According to r2SCAN on r2SCAN+rVV10 geometries, one Ne atom in organosilicate glass (SiCOH) with CH3/Si = 2/3 (Si27C18O45H54 model) (one amorphous cell, at the diffusion path's bottleneck, nearest atom 1.65 Å from its center in the gas-free matrix, minimum penetrant–matrix distance Ne–H 2.28 Å) (remark: not checked against measurements; the glass is a bond-switching model; the top is approximate, as no saddle converged) has an activation energy for permeation, from the gas phase to the top of the easiest path through the glass of 0.10 eV and a percolation barrier for diffusion through the glass, measured from the deepest site of 0.16 eV.
At the optB88-vdW//rev-vdW-DF2 level, the elementary step SiClN(C(CH3)(NCH3))(CH3)* → SiCl* + Me-amd* on the silicon-terminated (111) surface of NiSi2 (Me-amd: N,N'-dimethylacetamidinate) (remark: not checked against measurements) shows a ΔrE for separately adsorbed species of 0.14 eV.
According to r2SCAN+rVV10, the band of the Si-H stretch of SiH bonded to three Si (one mode per cell) at the reacting site after the step GeH3* → GeH* + H2(g) (at two bonded surface atoms (Si-GeH3 and Si-H)) on otherwise hydrogen-covered silicon (110) face (simulation cell of 1.3 nm²) (remark: the product may have lower forms) has an average bond length for the stretching mode of 1.487 Å and a bond-projected interatomic force constant in Cartesian coordinates of 16.3 eV/Å².
At the transition-state theory on r2SCAN+rVV10 level, the reaction [C3H7O]* + HfCl4 → Cl* + [C3H7O]HfCl3* at a full inhibitor layer of isopropanol (bound by iPrOH → C3H7O* + ½ H2; 3.8 per nm²), less one molecule per cell, on bare Ru(0001) (1.57 nm² cell, gas at 10 Pa) (remark: not checked against measurements; a higher saddle may lie on the way; an unconfirmed saddle; the product can fall back, so it assumes a further step that takes 1 s; the separated products may be too high; with estimated vibrations) shows a common logarithm of the net per-site reaction rate in s⁻¹ at 150 °C, competition from other reactions ignored of -2.2, a common logarithm of the net per-site reaction rate in s⁻¹ at 250 °C, competition from other reactions ignored of -1.8 and a common logarithm of the net per-site reaction rate in s⁻¹ at 350 °C, competition from other reactions ignored of -1.5.
At the r2SCAN+rVV10 level, the reaction Al-O + HF → Al-F + H-O of one molecule with one Al-O bond in vitreous Al2SiO5 (at one 1.72 Å bond picked for a low transition state, with the attacked Al bonded to 4 O, and the leaving O to 1 Si and 1 Al at an angle of 121° to the bond, at the transition state) (remark: a learned potential made the glass; the attacked bond doesn't fully break) shows a Bader charge on the attacked Al atom of 2.51 e, a net Bader charge on the departing O of -1.58 e, an atoms-in-molecules (AIM) net charge of the molecule's fluorine of -0.83 e and a q_Bader(transferred H) of 0.73 e.
According to ωB97M-V without VV10//ωB97X-D3(BJ), gaseous B(vinyl) (name: vinylboron) has a dipole moment μ of 3.33 D.
According to r2SCAN, polar o-Hf0.5Zr0.5O2 with 3.12% of the cations replaced by Ba and 1.56% of the O sites left vacant as compensation ((001) layer biaxially strained by -1%, one Zr16Hf15BaO63 quasirandom cell, no configurational averaging) (remark: not checked against measurements) has an a-axis lattice parameter of 5.235 Å, a b lattice parameter of 5.004 Å and a lattice constant c of 5.138 Å.
According to PBEsol, an individual cobalt atom adsorbed on the (110) surface of tantalum under an equibiaxial compressive strain of 1.5% (remark: not checked against measurements; functionals disagree on its spin) has a lowest-barrier direction's hop activation energy of 0.532 eV.